DFT results

gaseous Ta(O)H, name: hydridooxotantalum | ωB97X-D3(BJ) (remark: a ground state's spin is unsure) | zero-point vibrational energy (ZPVE): 0.212 eV
bare NiSi(010), in the setting Pnma, whose b is the shortest axis, surface Ni atom (bonded to 4 Si, and to O of the adsorbate; 0.1 Å above the adsorbate-free surface's top heavy atom) beside intact adsorbed RuO4, coverage 0.89 per nm² | PBEsol ΔSCF on r2SCAN+rVV10 geometries (remark: its lab check passed, but had no case like this; the thin slab distorts; the surface is metastable, as it has a lower form; partly dissociated, with a bond stretched by over 18%; its calibration, in a metal, may not carry over; at best metastable, as a reacted form is lower) | BE(Ni 2p3/2) relative to the Fermi edge with single-line experimental calibration: 853.28 eV
amorphous oxide of In and Ga in the atomic ratio 1:1, In atom (bonded to 5 O; 3.07 Å from the defect) at interstitial H (charge -1; as a hydroxyl; nearest metals Ga at 2.3 Å, In at 2.5 Å, In at 2.8 Å, In at 3.1 Å and In at 3.4 Å) | LAK on r2SCAN geometries (remark: such values missed their lab check, which had only other elements; a learned potential made the glass; metals trap two of the electrons, and in HSE06 such forms are almost never as stable as charge +1; includes a lasting rearrangement of the glass) | ¹¹⁵In C_Q: -323 MHz
dissociation of SiH4* into SiH3* and H* on the Si-terminated (112) surface of tetragonal MoSi2 precovered with 16.9 Si/nm², 1.24 nm² cell | rev-vdW-DF2 (remark: this method missed its lab check on clean surfaces' barriers; the surface itself rearranges; the layer rearranges into a lower form than its reference; the layer has a lower arrangement that the search missed; counts from the reactant's rearranged layer) | activation energy from the adsorbed reactant: 0.39 eV | reverse Ea relative to isolated adsorbed products: 1.71 eV
reaction [Pb(H2O)6]²⁺ + C2H6O7P2²⁻ ⇌ [Pb(C2H6O7P2)(H2O)3] + 3 H2O in aqueous solution, ligand, in any protonation state: 1-hydroxyethane-1,1-diphosphonate | LC-ωPBE-D3(BJ)/SMD//B3LYP-D4 with no outer waters (remark: the same calculation in ωB97M-V/SMD missed its lab check; the method's mean absolute error on like measurements is 8.8 log units) | binding constant expressed as log10 K at 25 °C: 15.7
N occupying the oxygen site in a-InGaZnO4 cooled from the melt at 270 K/ps, at an O site originally bonded to Ga at 1.84 Å, Zn at 2.05 Å, In at 2.14 Å, Zn at 2.18 Å, Fermi level at the conduction band minimum, against ½N2 and ½O2 | HISS (remark: a learned potential made the glass; not checked against measurements, and a related check on crystals missed; one site in one model) | formation energy in charge state +1: 7.01 eV | formation energy in charge state -1: 3.58 eV
GeSi3 (P-4m2), Sc on Ge's site, an ordered alloy | HSE06 (remark: this method missed its lab check) | max. stable charge state q: 1 e | lowest stable charge state: -1 e
gas-phase reaction SnH3(OiPr) → SnH3(OH) + propene | ωB97M(2)//PBE0-D3(BJ) (remark: not checked against measurements) | Δ‡H at 298 K (one step): 251.9 kJ mol⁻¹